DFT results

[DFT-PBEsol] K3RbAu2P2 (space group Pm): E_f = -0.46 eV/atom
[DFT-PBEsol] HfTaC2 (space group P4/mmm): E_f = -0.87 eV/atom